Simulation summary

Formula	Case	Functional	Remark	Result
F-43m InSb host with carbon incorporated at 1.56% of the antimony lattice positions (2.3×10²⁰ cm⁻³)	neutral dopants in a periodic supercell, lattice constants fixed at the undoped r2SCAN+rVV10 values, without SOC	r2SCAN meta-GGA	the same calculation in HSE06 missed its lab check; the doped cell's gap is inverted	rise of the absorption edge 0.121 eV
Al substituting for W at the (103)[010] symmetric tilt grain boundary in C11b WSi2	substituting for W 2.0 Å from the boundary plane, one solute atom per 1.00 nm²	r2SCAN meta-GGA	not checked against measurements	segregation energy from a substitutional site in bulk WSi2 (negative if bound) -0.84 eV